First-principles data

crystal & case & method & remark & result \\
\hline
WHOCl$_3$* + H* -> WOCl$_3$* + H$_2$* on W (110) & - & rev-vdW-DF2 & this method puts whole depositions too far uphill & reaction energy (each species adsorbed separately) 0.30 eV \\
gas-phase dissociation MoO2Cl(OMe) → MoOCl(OMe) + O & - & CCSD(T)//ωB97X-D3(BJ) & not checked against measurements; some of this molecule's thresholds have a large triples correction & bond dissociation energy at 0 K 6.43 eV \\
an isolated pair of neutral Cd atoms & lowest electronic state found, spin-unrestricted & scalar-relativistic r²SCAN & - & expectation value of S² (2.4 Å apart) 0.00; expectation value of S² (2.6 Å apart) 0.00; expectation value of S² (2.8 Å apart) 0.00; expectation value of S² (3 Å apart) 0.00 \\
amorphous SiO2 with 4.1 OH per nm² & reaction O-H* + Mo(C6H6)2 → O-Mo(C6H6)(C6H6·H)* at a full inhibitor layer of bis(dimethylamino)dimethylsilane (bound by SiMe2(NMe2)2 + H* → SiC4H12N* + C2H7N; 2.1 per nm²), 1.45 nm² cell & HSE06-D3(BJ)//r²SCAN+rVV10 & not checked against measurements; a structure isn't fully relaxed; one patch of a glass that a learned potential made; the slab has a lower form & transition-state energy (relative to the separated reactants) 1.89 eV; shift of the transition-state energy by the inhibitor (inhibited less uninhibited surface, each at its best site) 1.74 eV; reaction energy (from the separated reactants to the adsorbed products) 1.16 eV \\
surface reaction cyclo[CCHCHCHCH]* → CHCHCHCHC* over the Al/Rh-terminated (110) plane of RhAl & - & harmonic transition-state theory on rev-vdW-DF2 & this method missed its lab check on barriers; the saddle has no imaginary mode on a rigid slab & log10 of the forward rate constant in s⁻¹ (200 °C) 1.7; log10 of the forward rate constant in s⁻¹ (300 °C) 3.7; log10 of the forward rate constant in s⁻¹ (400 °C) 5.1; log10 of the backward rate constant in s⁻¹ (300 °C) 7.6 \\
aqueous speciation reaction [MoO$_2$(OH)$_2$(H$_2$O)] + C$_2$H$_4$O$_3$ = [MoO$_2$(C$_2$H$_3$O$_3$)(OH)(H$_2$O)] + H$_2$O & ligand, in any protonation state: glycolate & r²SCAN-D4/SMD//B3LYP-D4 with 12 explicit outer waters & not checked against measurements, and ωB97M-V/SMD's mean absolute error on binding constants is 1.8 log units & log10 of the equilibrium constant at 25 °C 6.5 \\
the reactant complex of the gas-phase reaction MoH2Cp2 + SiF(OSiH3)3 → MoHCp2F + SiH(OSiH3)3 & singlet; second reactant: a molecular model of a fluoride; surface modeled: silica & PW6B95-D3(BJ)//ωB97X-D3(BJ) & not checked against measurements & enthalpy at 298 K relative to the separated reactants -40.0 kJ/mol \\
Ge(100)(2×1) with two H atoms per dimer (one on each Ge) & etch step (*Ge)GeF3 + HF(g) + H2O(g) → *GeH + GeF4(g) + H2O(g) (HF breaking the last Ge-Ge back bond, with H2O as the proton's relay; once the site has reacted with 2 HF), simulation cell of 1.28 nm² & HSE06-D3(BJ)//r²SCAN+rVV10 & r2SCAN+rVV10 missed its lab check on barriers & activation barrier (from the adsorbed state) 2.42 eV; transition-state energy (relative to the separated reactants) 1.47 eV \\
amorphous InGaZnO_x (In/Ga/Zn molar ratio 1/3/6) & O atom (bonded to 1 Ga and 2 Zn at 1.79 to 2.00 Å), sample 2, generated by quenching, no defect introduced & r²SCAN with semicore states & such values missed their lab check; a learned potential made the glass & quadrupole coupling C_Q of ¹⁷O 4.95 MHz \\
isolated system of one neutral magnesium atom and one neutral chromium atom & lowest-energy electronic solution found, classical scattering integral over the repulsive part of the pair potential, energy as E$_{CM}$ & scalar-relativistic PBE0 & not checked against measurements & momentum-transfer cross section (at 100 eV) 3.02 Å²; momentum-transfer cross section (at 300 eV) 1.64 Å²; momentum-transfer cross section (at 1000 eV) 0.735 Å²; momentum-transfer cross section (at 3000 eV) 0.334 Å² \\
aqueous cleavage of the Si-O bond of SiF3-OSi(CH3)3 (a cluster model of a silylated oxide or low-k film) by HF & microsolvated by 3 extra waters, 1 mol/L etchant, associative route & PBE0-D3(BJ)/SMD//B3LYP-D4 & this method missed its lab check; the change with temperature is unreliable & log10 of the Eyring rate per bond in s⁻¹ (80 °C, 1 mol/L of etchant) 3.9 \\
clean Ru(0001) surface & MoO2Cl2 adsorbed on a full inhibitor layer of bis(dimethylamino)dimethylsilane (bound by SiMe2(NMe2)2 → SiC6H17N2* + ½ H2; 1.9 per nm²), less one molecule per cell,, A = 1.57 nm² per cell & rev-vdW-DF2//r²SCAN+rVV10 & not checked against measurements & molecular adsorption energy (negative if bound) -3.08 eV \\